| Compound | Symmetry | System | Theory | Remark | Result |
|---|---|---|---|---|---|
| CdNaSb | Pnma, no. 62 | - | r²SCAN+SOC | The undoped crystal's own electrons and holes change the coefficient by 10 μV/K or more up to 10¹⁸ per cm³ at 300 K, up to 10¹⁹ at 600 K and up to 10²⁰ at 900 K, and the second set's often at heavier doping and lower temperature too. Those values, of which some even have their sign reversed, hang on the gap, and on giving electrons and holes the same relaxation time. r2SCAN usually makes a gap too narrow. HSE06 gives these bands a gap of 0.43 eV | undoped conductivity over relaxation time (a, 300 K) 0.0061 ×10¹⁸ per Ω m s; undoped conductivity over relaxation time (a, 600 K) 0.15 ×10¹⁸ per Ω m s; undoped conductivity over relaxation time (a, 900 K) 0.65 ×10¹⁸ per Ω m s; undoped conductivity over relaxation time (b, 300 K) 0.020 ×10¹⁸ per Ω m s; undoped conductivity over relaxation time (b, 600 K) 0.63 ×10¹⁸ per Ω m s; undoped conductivity over relaxation time (b, 900 K) 2.4 ×10¹⁸ per Ω m s |
| Ca3O6RhSc | R-3c, no. 167 | evaluated at temperature T = 600 K | r²SCAN | - | lattice thermal conductivity 2.7 W/(m K); isotopically pure lattice thermal conductivity 2.7 W/(m K); lattice thermal conductivity in 100 nm grains 2.5 W/(m K); lattice thermal diffusivity 0.85 mm²/s; isochoric heat capacity 3.22 MJ/(m³ K); heat capacity weighted anharmonic linewidth percent of frequency 5.3 |
| B8O | Cm, no. 8 | - | r²SCAN | - | mean on site force constant (B) 397 N/m; mean on site force constant (O) 474 N/m |
| Mg4N12OP6 | I-43m, no. 217 | mobile electrons | r²SCAN+SOC | - | Seebeck coefficient at 900 K (doping 1e+18 per cm³) -580 μV/K; Seebeck coefficient at 900 K (doping 1e+19 per cm³) -383 μV/K; Seebeck coefficient at 900 K (doping 1e+20 per cm³) -196 μV/K; Seebeck coefficient at 900 K (doping 1e+21 per cm³) -57 μV/K |
| Ba2Sc2(B2O5)(BO3)2 | C2/c | electrons | r²SCAN+SOC | - | highest power factor over relaxation time (300 K) 9.2 ×10¹⁰ W/(m K² s); highest power factor over relaxation time (600 K) 14 ×10¹⁰ W/(m K² s); highest power factor over relaxation time (900 K) 17 ×10¹⁰ W/(m K² s) |
| K2NiO2 | I4/mmm, no. 139 | - | r²SCAN+U | - | mean on site force constant (K) 43 N/m; mean on site force constant (Ni) 331 N/m; mean on site force constant (O) 183 N/m |
| wurtzite-derived N2TiZn | - | - | r²SCAN | signs depend on the cell's orientation | piezoelectric stress coefficient (e15) -0.05 C/m²; piezoelectric stress coefficient (e24) 0.00 C/m²; piezoelectric stress coefficient (e31) 0.30 C/m²; piezoelectric stress coefficient (e32) 0.16 C/m²; piezoelectric stress coefficient (e33) -0.89 C/m² |
| Hf5ZnSb3 | P63/mcm | - | r²SCAN | - | plasma energy (a) 2.6 eV; plasma energy (c) 2.9 eV |
| B2NiO6Sn | R-3, no. 148 | - | r²SCAN+U | - | energy of formation -2.20 eV/atom |
| Sb(SeO3)F | P21/m | - | r²SCAN+rVV10 | has imaginary modes; without LO-TO splitting | top optical phonon 851 cm-1 |
| GaP3Sr3 | Cmce, no. 64 | evaluated at temperature T = 600 K | r²SCAN+rVV10 | - | frequency below which heat is carried (50%) 38 cm-1; frequency below which heat is carried (90%) 78 cm-1 |
| AgB6Ba7O18 | P-1, no. 2 | - | r²SCAN | - | mean phonon frequency 426 cm-1; Debye temperature of the mean phonon frequency 818 K; widest phonon gap 220 cm-1; zero point energy 79.3 meV/atom; isochoric specific heat at 298 K 0.399 J/(g K) |